AuInSiTe4 [P222, #16]
functional: AMSET without the carriers' screening of phonons (r2SCAN's bands fitted to HSE06's, with spin-orbit coupling)
S (AMSET, ne = 10¹⁹ cm⁻³, T = 900 K): -293 μV K⁻¹
electron POP scattering rate at 900 K (undoped crystal): 82.1 per ps
Fröhlich scattering fraction for electrons in the impurity-free crystal at 900 K: 89 %
electrical conductivity at an electron concentration of 10¹⁹ cm⁻³ and 900 K (AMSET): 99 S/cm